First-principles data

## lead(II) selenide (10-10) surface (P63/mmc), d_slab = 7.3 Å
HSE12+SOC results
ionisation energy: 5.25 eV

## HfTiNi2Si2 (11-20) surface (R3m), d_slab = 7.9 Å
GAM results
ionisation energy: 4.00 eV

## CrSeI (Pmmn), nanosheet, thickness 1 layer
r²SCAN+rVV10 results
ionisation energy: 5.89 eV

## RhAsS (001) surface (P213), d_slab = 8.6 Å
r²SCAN+D3(BJ) results
ionisation energy: 5.12 eV

## Ca2AgAuAs2 (11-20) surface (P-6m2), d_slab = 6.6 Å
HSE06 hybrid DFT results
ionisation energy: 4.68 eV

## FrLi2As (Pmmn), (010) surface, 17.6 Å film
BLYP results
ionisation energy: 2.18 eV

## CaO3, (010)-oriented slab, thickness of about 9 Å, with substitution of the outermost O by S
HSE12s results
ionisation energy: 7.05 eV

## MgMnF4 (010) surface (C2/c), d_slab = 10.8 Å
WC results
ionisation energy: 5.74 eV

## Tl4InBr5 (110) surface (I4/m), d_slab = 14.6 Å
HSE06 hybrid DFT results
ionisation energy: 5.44 eV

## Ba2ThCu2S5 (010) surface (C2/m), d_slab = 8.1 Å
GGA-PBEsol results
ionisation energy: 3.95 eV

## CaS2O6 (R3), nanosheet, 2-layer-thick film
r²SCAN+D3(BJ) results
remark: doubtful
ionisation energy: 8.54 eV

## Ag3AsSe4 (100) surface (Pmn21), d_slab = 8.0 Å
HSE06 hybrid DFT results
ionisation energy: 5.38 eV

## sudovikovite (platinum(IV) selenide), nanosheet, thickness 1 layer
DFT-LDA results
ionisation energy: 5.90 eV

## LaCuO3 (100) surface (Pbcm), d_slab = 8.0 Å
HSE06 hybrid DFT results
ionisation energy: 5.89 eV

## Rb2RuCl5Br (100) surface (I4mm), d_slab = 3.5 Å
HSE06 hybrid DFT results
ionisation energy: 6.97 eV

## Zn3S2Te (11-20) surface (P3m1), d_slab = 5.9 Å
GGA-PBEsol results
ionisation energy: 5.64 eV

## beta-LAH (001) surface, d_slab = 7.8 Å
HLE16 results
ionisation energy: 7.93 eV

## MgNiO3 (Pnma), (100) surface, 5.1 Å film
AM05 results
ionisation energy: 5.80 eV

## LiSrAs (010) surface (Pnma), d_slab = 6.7 Å
r2SCAN meta-GGA results
ionisation energy: 3.33 eV

## CsPb2F5 (I4/mmm), (100) surface, 7.1 Å film
HSE06 hybrid DFT results
remark: doubtful: the cell's symmetry or starting geometry may have kept it from a lower structure
ionisation energy: 5.23 eV

## Sr3In2P4 (001) surface (Pnnm), d_slab = 8.6 Å
HSE06 hybrid DFT results
ionisation energy: 4.32 eV

## MgCdS2 (R3m), (11-20) surface, 6.1 Å film
HISS results
ionisation energy: 6.97 eV

## BaLaAgS3 (010) surface (P21/m), d_slab = 4.2 Å
vdW-DF2 results
ionisation energy: 4.67 eV

## Sn4SSe7 (Cm), nanosheet, 2-layer-thick film
DFT-LDA results
remark: doubtful
ionisation energy: 6.00 eV